Calculated properties

1. monoclinic ZrO$_{2}$ (No. 14), C substituting for O ($\mathrm{C_{O}}$), charge +3, spin 1/2, on the O site with 3 Zr at a mean 2.09 Å, about C1 symmetry, nucleus: Zr with 6 O at 2.06 to 2.21 Å and 1 C at 2.33 Å, 2.33 Å from the atom with the most spin: DFT-HSE06 (remark: the isotropic part is numerically unsure by about 3 MHz; the isotropic part lacks core polarization) A(⁹¹Zr) principal value (smallest in magnitude) 5.83 MHz, ⁹¹Zr principal hyperfine coupling constant of intermediate magnitude 14.9 MHz, largest-magnitude principal value of the ⁹¹Zr hyperfine tensor -24.6 MHz
2. zircon-type ZrSiO$_{4}$, Si vacancy defect ($\mathrm{Vac_{Si}}$), charge -1, spin 1/2, about C1 symmetry, nucleus: Zr with 8 O at 2.10 to 2.28 Å, 3.1 Å from the atom with the most spin: DFT-HSE06 (remark: the state is in doubt; the isotropic part is numerically unsure by about 3 MHz; the isotropic part lacks core polarization) A(⁹¹Zr) principal value (smallest in magnitude) 2.10 MHz, ⁹¹Zr principal hyperfine coupling constant of intermediate magnitude 3.79 MHz, largest-magnitude principal value of the ⁹¹Zr hyperfine tensor 4.03 MHz